Simulation summary

Q: What does r2SCAN give for MgHfCuIn intermetallic (space group #44)?
A: The D(E) averaged from about 0.4 eV below to about 0.4 eV above EF is 0.346 states/eV per atom and the frequency of the highest optical mode at Γ in the computed cell is 254.7 cm-1.

Task: estimate the HSE06+D3(BJ) result for 1T-ZrTe2 (space group P-3m1) (+1.5% uniaxial strain along [1-100]).
Answer: D(E) averaged from about 0.2 eV below to about 0.2 eV above EF 0.205 states/eV per atom, average Fermi velocity 5.079 10⁵ m/s, strain energy per atom 1.360 meV atom⁻¹ and tension-positive uniaxial stress 1.153 GPa

Task: estimate the TPSS result for Ti4CN3 (space group #65) (remark: doubtful: it includes the strain energy of another functional's geometry).
Answer: E_form -1.65 eV per atom

Q: What does r2SCAN give for Ga4Al2Sb5As (space group #21)?
A: The E_form is 0.08 eV per atom.

Task: estimate the r²SCAN+D3(BJ) result for Hf2Se3S (space group #164).
Answer: mh* (harmonic average over directions) 0.346 m0, frequency of the highest optical mode at Γ in the computed cell 292.3 cm-1 and E_mix (ref. HfS2 and HfSe2, both P-3m1) 3.049 meV atom⁻¹

Q: What does GFN1-xTB (tight binding) give for MoS3 (space group Imma) (+2% biaxial strain in the (001) plane)?
A: The D(E) averaged from about 0.2 eV below to about 0.2 eV above EF is 0.486 states/eV per atom, the strain energy per atom is 7.064 meV atom⁻¹ and the average in-plane stress (tensile positive) is 3.086 GPa.

Q: What does BEEF-vdW give for Tl2Pb2S3 (space group C2/m) (+2% biaxial strain in the (001) plane, other dimensions held)?
A: The strain energy per atom is 4.621 meV atom⁻¹ and the average in-plane stress (tensile positive) is 1.157 GPa.

Task: estimate the HSE06 result for TiNb5 (space group Cmmm).
Answer: Debye temperature (elastic) 287.2 K